Calculated properties

With PBE0-D3(BJ) on r2SCAN+rVV10 geometries, we obtain for the reaction Si-O + HF → Si-F + H-O of one molecule with one Si-O bond in amorphous CaMgSi2O6 (at one 1.62 Å bond picked for a low transition state, with the attacked Si bonded to 4 O, and the leaving O to 1 Si and 2 Mg at angles of 110° and 120° to the bond) (remark: barely checked against measurements; a learned potential made the glass; other bonds change too; probably about 0.2 eV too low, to judge by coupled cluster on molecules; the search is unsure in glasses with a metal; the highest of 2 saddles; the attacked bond doesn't fully break) a relative TS energy ΔE_TS (w.r.t. the gas-phase reactant and guest-free glass) of -0.33 eV.
Calculations on the etch step (*Si)GeCl3 + Cl(g) → *Si• + GeCl4(g) (Cl• breaking the last Ge-Si back bond, from the Ge side) on Si(111) covered by 1 ML H (one per top Si atom) (1.15 nm² supercell) with HSE06-D3(BJ)//r2SCAN+rVV10 (remark: this method missed its lab check on barriers; its electronic state is in doubt; semilocal DFT tends to lower or remove radicals' barriers; without the halogen atom's spin-orbit coupling) yield a saddle-point energy relative to the separated reactants of 0.21 eV.
With r2SCAN+rVV10, we obtain for the reaction Na-O + H2 → Na-H + H-O of one molecule with one Na-O bond in a-Na2Si2O5 (at one 2.34 Å bond picked for a low transition state and for a low product, with the attacked Na bonded to 4 O, and the leaving O to 1 Si and 3 Na at angles of 101°, 104° and 135° to the bond) (remark: barely checked against measurements; a learned potential made the glass; other bonds change too; probably about 0.2 eV too low, to judge by coupled cluster on molecules; the search is unsure in glasses with a metal; the attacked bond doesn't fully break) a relative TS energy ΔE_TS (w.r.t. the gas-phase reactant and guest-free glass) of 0.90 eV and an activation energy relative to the molecule's lowest-energy state next to the bond of 1.04 eV.
With r2SCAN on r2SCAN+rVV10 geometries, we obtain for the reaction Ta-N + NH3 → Ta-NH2 + H-N of one molecule with one Ta-N bond in a-Ta3N5 (at one 2.2 Å bond selected for low transition-state and product energies, attacked Ta coordinated by 6 N, leaving N by 3 Ta, Ta–N–Ta angles of 94° and 172° to the breaking bond) (remark: barely checked against measurements; a learned potential made the glass; other bonds change too; probably about 0.2 eV too low, to judge by coupled cluster on molecules; the search is unsure in glasses with a metal; the attacked bond doesn't fully break) a relative TS energy ΔE_TS (w.r.t. the gas-phase reactant and guest-free glass) of 0.93 eV.
With PBE0-D3(BJ) on r2SCAN+rVV10 geometries, we obtain for the reaction As-Se + HF → As-F + H-Se of one molecule with one As-Se bond in a-As2Se3 (attack on As bonded to 3 Se, cleaving one 2.43 Å bond to Se that bridges 2 As at 88°, site chosen for low product energy) (remark: barely checked against measurements; a learned potential made the glass; other bonds change too; probably about 0.2 eV too low, to judge by coupled cluster on molecules; the highest of 3 saddles) a relative TS energy ΔE_TS (w.r.t. the gas-phase reactant and guest-free glass) of 1.25 eV and an activation energy relative to the molecule's lowest-energy state next to the bond of 1.61 eV.
Calculations on the reaction Si-C + HBr → Si-Br + H-C of one molecule with one Si-C bond in hydrogenated amorphous SiC with 42 atomic percent hydrogen (simulated as Si40C44H60) (at one 1.9 Å bond chosen for a low-lying TS, where the attacked Si has 4 C neighbors and the leaving C has 4 Si, at 84°, 104° and 136° to the bond) with r2SCAN+rVV10 (remark: barely checked against measurements; the glass is a bond-switching model; probably about 0.2 eV too low, to judge by coupled cluster on molecules; the highest of 2 saddles) yield a relative TS energy ΔE_TS (w.r.t. the gas-phase reactant and guest-free glass) of 0.48 eV.
Calculations on the reaction Zr-O + NH3 → Zr-NH2 + H-O of one molecule with one Zr-O bond in a-Zr2Al2O7 (lowest-lying among such bonds considered) with r2SCAN on r2SCAN+rVV10 geometries (remark: barely checked against measurements; a learned potential made the glass; probably about 0.2 eV too low, to judge by coupled cluster on molecules; the search is unsure in glasses with a metal; the attacked bond doesn't fully break) yield a relative TS energy ΔE_TS (w.r.t. the gas-phase reactant and guest-free glass) of 1.37 eV.
Calculations on the reaction Si-C + HBr → Si-Br + H-C of one molecule with one Si-C bond in organosilicate glass (SiCOH) with CH2 as a quarter of its bridges (modelled as Si32C16O48H32) (at one 1.85 Å bond picked as typical, with the attacked Si bonded to 2 O and 2 C, and the leaving C to 2 H and 2 Si at angles of 109°, 109° and 110° to the bond) with r2SCAN+rVV10 (remark: barely checked against measurements; the glass is a bond-switching model; probably about 0.2 eV too low, to judge by coupled cluster on molecules) yield a relative TS energy ΔE_TS (w.r.t. the gas-phase reactant and guest-free glass) of 1.44 eV and an activation energy relative to the molecule's lowest-energy state next to the bond of 1.21 eV.
With r2SCAN+rVV10, we obtain for the reaction Nb-O + CH3OH → Nb-OCH3 + H-O of one molecule with one Nb-O bond in a-Nb2O5 (site-averaged over 3 representative bonds) (remark: barely checked against measurements; a learned potential made the glass; probably about 0.2 eV too low, to judge by coupled cluster on molecules; the search is unsure in glasses with a metal; at some sites the attacked bond doesn't fully break; the search may have missed a lower form; at some sites it includes a lasting rearrangement of the glass) a relative TS energy ΔE_TS (w.r.t. the gas-phase reactant and guest-free glass) of 0.99 eV.
With r2SCAN+rVV10, we obtain for the reaction Si-C + HBr → Si-Br + H-C of one molecule with one Si-C bond in SiCO glass without hydrogen (carbon content 9 at.%, represented by Si42C10O64) (r(Si–C) = 1.88 Å, one bond selected for low E_TS, attacked Si CN = 2 (O) + 2 (C), leaving C CN = 4 (Si), θ(Si–C–Si) = 87°/109°/139° to this bond) (remark: barely checked against measurements; the glass is a bond-switching model; probably about 0.2 eV too low, to judge by coupled cluster on molecules) a relative TS energy ΔE_TS (w.r.t. the gas-phase reactant and guest-free glass) of 1.32 eV and an activation energy relative to the molecule's lowest-energy state next to the bond of 1.76 eV.
With PBE0-D3(BJ) on r2SCAN+rVV10 geometries, we obtain for the reaction Ge-Se + H2O → Ge-OH + H-Se of one molecule with one Ge-Se bond in amorphous GeSe2 (at one 2.34 Å bond picked for a low transition state, with the attacked Ge bonded to 4 Se, and the leaving Se to 2 Ge at an angle of 103° to the bond) (remark: barely checked against measurements; a learned potential made the glass; probably about 0.2 eV too low, to judge by coupled cluster on molecules; the highest of 2 saddles) a relative TS energy ΔE_TS (w.r.t. the gas-phase reactant and guest-free glass) of 0.47 eV and an activation energy relative to the molecule's lowest-energy state next to the bond of 0.37 eV.
With r2SCAN+rVV10, we obtain for the reaction Si-O + H2 → Si-H + H-O of one molecule with one Si-O bond in a-La2Si2O7 (one site chosen for a low-lying TS, bond length 1.59 Å, attacked Si neighbors: 4 O, leaving O neighbors: 1 Si + 2 La, angles to the bond: 94°, 114°) (remark: barely checked against measurements; a learned potential made the glass; other bonds change too; probably about 0.2 eV too low, to judge by coupled cluster on molecules; the search is unsure in glasses with a metal; the attacked bond doesn't fully break) a relative TS energy ΔE_TS (w.r.t. the gas-phase reactant and guest-free glass) of 1.20 eV and an activation energy relative to the molecule's lowest-energy state next to the bond of 1.30 eV.
With r2SCAN+rVV10, we obtain for the reaction B-O + HCl → B-Cl + H-O of one molecule with one B-O bond in Si30B8O72 glass (a borosilicate with cation ratio B:Si = 4:15) (one reaction site chosen for a low transition state: 1.37 Å bond, attacked B 3-fold coordinated by O, leaving O linked to 1 B and 1 Si at 130° from the bond) (remark: barely checked against measurements; the glass is a bond-switching model; probably about 0.2 eV too low, to judge by coupled cluster on molecules; the attacked bond doesn't fully break) a relative TS energy ΔE_TS (w.r.t. the gas-phase reactant and guest-free glass) of 0.42 eV and an activation energy relative to the molecule's lowest-energy state next to the bond of 0.88 eV.
Calculations on the reaction Hf-O + H2 → Hf-H + H-O of one molecule with one Hf-O bond in a-Hf2Si2O5N2 (lowest-lying among such bonds considered) with r2SCAN on r2SCAN+rVV10 geometries (remark: barely checked against measurements; a learned potential made the glass; probably about 0.2 eV too low, to judge by coupled cluster on molecules; the search is unsure in glasses with a metal; the attacked bond doesn't fully break; a higher saddle may lie on the way) yield a relative TS energy ΔE_TS (w.r.t. the gas-phase reactant and guest-free glass) of 0.82 eV.
Calculations on the reaction Si-H + HBr → Si-Br + H2 of one molecule with one Si-H bond in amorphous hydrogenated silicon-rich nitride (SiN:H) with 13 atomic percent hydrogen (simulation cell Si52N56H16) (at one 1.48 Å Si–H bond selected for a low transition-state energy, attacked Si coordinated by 1 H and 3 N, leaving H by 1 Si) with r2SCAN+rVV10 (remark: barely checked against measurements; the glass is a bond-switching model; probably about 0.2 eV too low, to judge by coupled cluster on molecules) yield a relative TS energy ΔE_TS (w.r.t. the gas-phase reactant and guest-free glass) of 0.62 eV and an activation energy relative to the molecule's lowest-energy state next to the bond of 1.04 eV.
Calculations on the reaction OH* + aniline → NHPh* + H2O (surface group's replacement) on hexagonal La2O3(0001) hydroxylated to 10.0 OH/nm² (1.20 nm² supercell) with rev-vdW-DF2//r2SCAN+rVV10 (remark: not checked against measurements; a higher saddle may lie on the way; the barrier may be largely the molecule's release from another site; the product isn't quite the equation's; the saddle covers only part of the step; the saddle may be that of another motion) yield a ΔE_TS with reactants at infinite separation as reference of 0.12 eV and an activation energy of the reverse reaction starting from the adsorbed products of 0.22 eV.